We ran HSE06 on tetragonal Sc4CoRu3C8 [I-42m] and found that its DOS near EF (about ±0.4 eV) is 0.331 states/eV per atom and its ΔE_mix vs. P4/nmm ScRuC2 and P4/nmm ScCoC2 is 1.521 meV atom⁻¹.

When a sheet of TaWMo3S10 [Cm] (1 layer) is calculated with rVV10, the DOS near EF (about ±0.2 eV) is 0.277 states/eV per atom.